First-principles data

fluorite-type PtSn2 [Fm-3m, no. 225] by r²SCAN => lattice constant a 6.484 angstrom, density 10.54 g/cm³, nearest-neighbor distance averaged over all atoms 2.808 angstrom, shortest interatomic contact 2.808 angstrom; vs measured: a = 6.425 Å (fluorite type)
RbNaLiAsCl6 [R3] by MS-B86bl (remark: doubtful: it includes the strain energy of another functional's geometry) => formation energy -1.36 eV per atom
AlB3N4 [P-43m], neutral N vacancy, 64-atom cell, from the pure elements by LDA (remark: doubtful: it includes the strain energy of another functional's geometry) => formation enthalpy 5.90 eV
Zr3Ga3Al, (100)-oriented film, about 10 Å thick (on the ordered crystal's own axes), with In for the outermost Al by vdW-DF2 => N(E) within ~0.2 eV of E_F 0.489 states/eV per atom
Sr2Pt3Ga4Sn [P-4m2, no. 115] by r2SCAN+D3(BJ)-ATM => N(E) within ~0.4 eV of E_F 0.437 states/eV per atom
Pd8Ag [I4/mmm], (100) surface, 8.3 Å film by PBEsol => E_vac − E_F 4.81 eV
La2Sc2BiSb(1 0 0) surface [I4mm, no. 107], 6.8 Å film by r²SCAN => nearest-neighbor distance averaged over all atoms 3.143 angstrom, slab thickness between the outermost nuclei 4.784 angstrom, shortest interatomic contact 3.028 angstrom
Mg2Y3In [P-3m1, no. 164] by r2SCAN+SOC => volume per atom 27.0 Å^3/atom